Crystal & Space group & Case & Method & Volume per atom [Å³ per atom] \\
\hline
tetragonal TiNiSi$_{2}$ & P4/mmm, tetragonal & +1% uniaxial strain parallel to [001] & MACE-MPA-0 (machine-learned potential) & 13 \\